- MgO in P3m1, No. 156, +2.4% [1-100]/[11-20] shear strain: AM05 energy relative to the unstrained structure 0.919 meV per atom, shear component of the stress tensor 0.975 GPa
- Sc2HfS4 in Cmmm: GGA-PBEsol bulk elastic modulus 81 GPa